DFT results

formula, space group, theory, result
rhombohedral KAg₂InCl₆, #146, r2SCAN+rVV10, mean Bader charge (K) 0.86 e; mean Bader charge (Ag) 0.62 e; mean Bader charge (In) 1.75 e; mean Bader charge (Cl) -0.64 e
tetragonal In₂TeS₄, #87, r2SCAN+rVV10, elastic constant (C16) -2.6 GPa
monoclinic Na₂NiV₂O₄F₆·2H₂O, #14, r2SCAN+U, elastic constant (C46) -3.3 GPa
tetragonal ZrFeGa₅, #123, DFT-r2SCAN, formation energy -0.3 eV per atom
monoclinic InNb(PO₄)₂(SO₄), #9, DFT-r2SCAN, energy above hull 35 meV/atom; cohesive energy 5.30 eV/atom; density 3.28 g/cm³
tetragonal Ni₂PtAu, #129, DFT-r2SCAN, "sizes of spin moments (with spin-orbit coupling, Ni) 0.79 μB; sizes of spin moments (with spin-orbit coupling, Pt) 0.32 μB; net spin moment (with spin-orbit coupling) 1.75 μB per formula unit"
orthorhombic C₃H₅CdNO₂S, #19, r2SCAN+rVV10, bulk over shear modulus 1.94; longitudinal sound speed 4.47 km/s; transverse sound speed 2.47 km/s; mean sound speed 2.75 km/s; Debye temperature 385 K; minimum lattice thermal conductivity 1.2 W/(m K)
trigonal ScCrTeO₆, #163, DFT-HSE06, sizes of the largest moments within atomic spheres (Cr) 2.44 μB
MnTe2, P-3m1, DFT-HSE06, computed band gap 0.0 eV
orthorhombic K₂TlCaBr₅, #36, r2SCAN+rVV10, "band centre from the valence band top (filled shells, Br 4p) -1.79 eV"
rhombohedral K₃Li₃MgI₈, #166, r2SCAN+rVV10, "electrons per atom (filled shells, K 3p) 6.0; band centre from the valence band top (filled shells, K 3p) -12.71 eV; electrons per atom (filled shells, I 5p) 5.7; band centre from the valence band top (filled shells, I 5p) -1.11 eV"
monoclinic Ni₅Si₂, #15, DFT-r2SCAN, absorption of a small sphere in water (400 to 700 nm) 22 μm²/μm³; absorption of a small sphere in water (700 to 1350 nm) 5.6 μm²/μm³
monoclinic CsMn(PO₄)₂, #12, r2SCAN+U, energy above hull 65 meV/atom; density 3.47 g/cm³
tetragonal La₂Rh₄AuSn₃, #115, DFT-r2SCAN, permittivity at 633 nm (ε1) -2.0; permittivity at 633 nm (ε2) 18
NiGaS2, P-4m2, DFT-r2SCAN, "band centre from the Fermi level (filled shells, S 3p) -5.09 eV"
tetragonal La₂Ni₃AuGe₄, #115, DFT-r2SCAN, states at Fermi level with spin-orbit coupling 0.51 per eV per atom
orthorhombic SnSO₄ (stannous sulfate), #62, GW (G0W0@r2SCAN), computed band gap 6.6 eV
C4H5ON2Br, P-1, r2SCAN+rVV10, mean Bader basin volume (C) 8.4 Å³; mean Bader basin volume (H) 5.2 Å³; mean Bader basin volume (O) 13.7 Å³; mean Bader basin volume (N) 15.1 Å³; mean Bader basin volume (Br) 35.0 Å³
Zr2Ir2BiSb, Pm, DFT-r2SCAN, elastic constant (C44) 70.0 GPa; elastic constant (C55) 69.2 GPa; elastic constant (C66) 69.2 GPa; elastic constant (C15) -0.1 GPa; elastic constant (C25) 1.0 GPa; elastic constant (C35) -0.3 GPa
tetragonal Y₂IrIn₈, #123, DFT-r2SCAN, unscreened plasma energy of free electrons 4.85 eV; least unscreened plasma energy over polarisations 3.53 eV; lowest plasmon 12.33 eV; plasmonic quality −ε1/ε2 at 633 nm 0.15; sunlight absorbed by an opaque piece 35 %; daylight through a 10 nm film 17 %
hexagonal CaFe₃Si₂, #191, DFT-r2SCAN, formation energy -0.3 eV per atom
orthorhombic TaZnGa, #38, DFT-r2SCAN, unscreened plasma energy of free electrons 2.91 eV; least unscreened plasma energy over polarisations 2.64 eV; lowest plasmon 17.03 eV; sunlight absorbed by an opaque piece 45 %; daylight through a 10 nm film 20 %; width of hyperbolic range 0.00 eV
Zn6Ga12Al, R-3, DFT-r2SCAN, density 6.23 g/cm³
BiCdInCl6, P-31c, r2SCAN + SOC, valence spin splitting 0.00 meV; valence spin splitting coefficient α 0.00 eV Å; conduction spin splitting 0.00 meV; conduction spin splitting coefficient α 0.00 eV Å
C10H17Cl5ORuS2, P-1, r2SCAN+rVV10, volume 12 Å³ per atom
tetragonal Ti₃CrMn₄, #123, DFT-r2SCAN, mean interband ε2 from 800 to 2500 nm 37
tetragonal MgTa₂Rh₃, #123, DFT-r2SCAN, interband ε2 (0.5 eV) 113; interband ε2 (0.75 eV) 48; interband ε2 (1 eV) 33; interband ε2 (1.25 eV) 23; interband ε2 (1.5 eV) 24; interband ε2 (2 eV) 22
SbPS4, P21/m, r2SCAN+rVV10, nearest neighbours (P–S) 2.02 Å; nearest neighbours (Sb–S) 2.46 Å
monoclinic KPb₂LaBr₈, #10, r2SCAN+rVV10, "electrons per atom (filled shells, La 4f) 0.2; band centre from the valence band top (filled shells, La 4f) -1.13 eV; electrons per atom (filled shells, Br 4p) 5.5; band centre from the valence band top (filled shells, Br 4p) -1.46 eV"
tetragonal Y₅Bi₄Sb, #87, r2SCAN+rVV10, nearest neighbours (Y–Sb) 3.10 Å; nearest neighbours (Y–Bi) 3.13 Å
rhombohedral Bi₂MgS₄, #166, r2SCAN+rVV10, electron mass (in the ab plane) 0.20 m_e; electron mass (along c) 23 m_e
Tl3Cu2ZnF9, P-3m1, DFT-r2SCAN, "sizes of spin moments (with spin-orbit coupling, Cu) 0.76 μB; net spin moment (with spin-orbit coupling) 1.99 μB per formula unit"